Computed values

GGA-PBEsol gives antisite mixing between the sublattices of PdSi (space group Pnma) (chemical long-range order 0.75 on a scale from 0 for random to 1 for ordered) (remark: a cell changed shape, which a film might not allow) a typical nearest-neighbor distance d(Pd–Pd) of 2.77 angstrom, a typical dNN(Pd→Si) of 2.41 angstrom and a typical nearest-neighbor distance d(Si–Si) of 2.59 angstrom.
GGA-PBEsol predicts that aluminum atoms randomly occupying palladium lattice sites in PdAl (space group P213) (6.2 defects per 100 lattice sites, i.e. 12% of the Pd sublattice) has a typical nearest-neighbor distance d(Pd–Pd) of 2.96 angstrom, a typical dNN(Pd→Al) of 2.52 angstrom and a typical nearest-neighbor distance d(Al–Al) of 2.74 angstrom.